Computed values

| Formula | Symmetry | Functional | Density [g/cm³] | E_hull (compound itself excluded from the hull) [meV atom⁻¹] | Cohesive energy (E_coh) [eV/atom] | N(EF) [per eV per atom] |
|---|---|---|---|---|---|---|
| TaAu5 | #123 | DFT-r2SCAN | 18.45 | 4 | 4.23 | 0.45 |